Calculated properties

Task: estimate the PBEsol result for Cs₃TeO₄F (No. 215).
Answer: formation energy per atom -1.70 eV per atom